{"formula": "Si28B6P4O75 glass (a borophosphosilicate with Si, B and P in the atomic proportions 14:3:2)", "case": "reaction P=O + H2O → P(OH)-OH of one molecule with one P=O bond, attack on P with 4 O ligands, at one double bond of length 1.45 Å selected for a low TS, its O attached to 1 P", "xc": "r2SCAN+rVV10", "remark": "the glass is a bond-switching model; other bonds change too; the highest of 2 saddles; rough, as the saddle's unstable mode wasn't resolved; a higher saddle may lie on the way", "ZPE correction to the barrier measured from the separated reactants (free gas and empty glass) [eV]": 0.13}
{"formula": "amorphous SiBCN with 8 at.% H (Si28B24N54C8H10 model)", "case": "reaction B-C + NH3 → B-NH2 + H-C of one molecule with one B-C bond, local environment of one bond selected as typical: 1.55 Å long, 2 N and 1 C on the attacked B, 2 B and 2 Si on the outgoing C, whose other bonds lie at 99°, 111° and 118° to it", "xc": "r2SCAN+rVV10", "remark": "the glass is a bond-switching model; this glass's gap and easiest reactions may be those of defects", "ZPE correction to the barrier measured from the separated reactants (free gas and empty glass) [eV]": -0.02, "ZPE-corrected minus uncorrected reaction energy (both measured from the free gas and the empty glass) [eV]": 0.13}
{"formula": "hydrogenated amorphous silicon carbonitride (SiCN:H) with 39% H (modelled as Si36N22C28H54)", "case": "reaction Si-H + H2 → Si-H + H2 of one molecule with one Si-H bond, at one 1.48 Å bond picked as typical, with the attacked Si bonded to 1 H, 1 N and 2 C, and the leaving H to 1 Si", "xc": "r2SCAN+rVV10", "remark": "the glass is a bond-switching model; other bonds change too", "ZPE correction to the barrier measured from the separated reactants (free gas and empty glass) [eV]": 0.11}
{"formula": "silicon-rich hydrogenated amorphous silicon nitride (SiN:H) with 13% H (modelled as Si52N56H16)", "case": "reaction Si-N + NH3 → Si-NH2 + H-N of one molecule with one Si-N bond, at one 1.75 Å bond picked as typical, with the attacked Si bonded to 4 N, and the leaving N to 3 Si at angles of 118° and 127° to the bond", "xc": "r2SCAN+rVV10", "remark": "the glass is a bond-switching model; the attacked bond doesn't fully break; a higher saddle may lie on the way", "ZPE correction to the barrier measured from the separated reactants (free gas and empty glass) [eV]": -0.01}
{"formula": "Si(111) covered by 1 ML Cl (one per top Si atom)", "case": "etch step (*Si)3SiCl + Cl(g) → (*Si)2SiCl2 + *Si• (Cl• breaking the Si-Si back bond), lateral cell area of 1.15 nm²", "xc": "r2SCAN+rVV10", "remark": "its electronic state is in doubt; the etchant has already bound at the start; the saddle may be that of another motion; without the halogen atom's spin-orbit coupling", "ΔZPE‡ (separated reactants → TS) [eV]": 0.01}
{"formula": "non-crystalline SiO2", "case": "reaction Si-O + H2O → Si-OH + H-O of one molecule with one Si-O bond, attack on the Si of an SiO4 unit at one 1.61 Å bond chosen for a low saddle point, leaving O shared by 2 Si with a bridging angle of 132°", "xc": "r2SCAN+rVV10", "remark": "a learned potential made the glass; a higher saddle may lie on the way", "ZPE correction to the barrier measured from the separated reactants (free gas and empty glass) [eV]": 0.01}
{"formula": "hydroxylated α-Al2O3(0001), with 15.3 bridging OH per nm²", "case": "reaction O-H* + Ir(acac)3 → O-Ir(acac)2* + Hacac (first ligand exchange), 1.37 nm² cell", "xc": "r2SCAN+rVV10", "remark": "a structure isn't fully relaxed; crowded by its periodic images", "difference in zero-point energy between the transition state and the separated reactants [eV]": -0.05}